DFT results

DD-RSH-CAM run on M'-YTaO4 (P2/c), interstitial Ta finished: ε(2+/+) − E_v = 4.48 eV, E_c − ε(2+/+) = 2.45 eV, ε(+/0) − E_v = 5.23 eV, E_c − ε(+/0) = 1.70 eV, ε(0/-) − E_v = 5.51 eV, E_c − ε(0/-) = 1.42 eV
r²SCAN with HSE06 band edges run on InSbO4 (P21/c), W on Sb's site finished: ε(+/0) − E_v = 2.71 eV, E_c − ε(+/0) = 0.02 eV
DD-RSH-CAM run on celestine (strontium sulfate) (Pnma, orthorhombic), missing O atom, Wyckoff 8d, x = 0.08, y = 0.02, z = 0.81 (remark: further charges may be stable) finished: ε(2+/+) − E_v = 4.23 eV, E_c − ε(2+/+) = 6.44 eV, ε(+/0) − E_v = 4.34 eV, E_c − ε(+/0) = 6.33 eV
HSE06 run on C9H10N4S2 (P-1, triclinic), missing C atom, Wyckoff position 2i (0.09, 0.72, 0.44) finished: ε(0/-) − E_v = 2.97 eV, E_c − ε(0/-) = 1.23 eV
r²SCAN with HSE06 band edges run on titanium orthosilicate (F-43m, cubic), Tb substituting for Ti (remark: further charges may be stable; 4f levels left out) finished: ε(0/-) − E_v = 2.13 eV, E_c − ε(0/-) = 3.72 eV
r²SCAN+rVV10 with HSE06 band edges run on Ta3SBr7 (Cm), interstitial H finished: ε(+/0) − E_v = 0.41 eV, E_c − ε(+/0) = 1.17 eV, ε(0/-) − E_v = 1.26 eV, E_c − ε(0/-) = 0.32 eV
HSE06 run on baddeleyite (zirconia), Al–Al defect pair (Al(Zr)–Al(Zr)) finished: ε(0/2-) − E_v = 1.82 eV, E_c − ε(0/2-) = 3.39 eV
HSE06 run on Hf3GeO8 (P-43m), Nb on Hf's site finished: ε(+/0) − E_v = 3.10 eV, E_c − ε(+/0) = 3.00 eV, ε(0/-) − E_v = 4.87 eV, E_c − ε(0/-) = 1.23 eV
HSE06 run on Te2SO7 (Pmn21), interstitial H finished: ε(+/-) − E_v = 3.43 eV, E_c − ε(+/-) = 1.53 eV
r²SCAN+rVV10 with HSE06 band edges run on YCuTe2 (yttrium copper telluride) (P3m1, trigonal), Mg substituting for Y finished: ε(0/-) − E_v = 0.02 eV, E_c − ε(0/-) = 1.10 eV
r²SCAN with HSE06 band edges run on beta-tin tetraborate, Sb substituting for Sn (remark: further charges may be stable) finished: ε(+/0) − E_v = 3.24 eV, E_c − ε(+/0) = 1.55 eV, ε(0/-) − E_v = 4.11 eV, E_c − ε(0/-) = 0.68 eV
DD-RSH-CAM run on Hg2CdZnS4 (mercury cadmium zinc sulfide) (I-42m, tetragonal), In substituting for Cd finished: ε(+/0) − E_v = 1.73 eV, E_c − ε(+/0) = 0.00 eV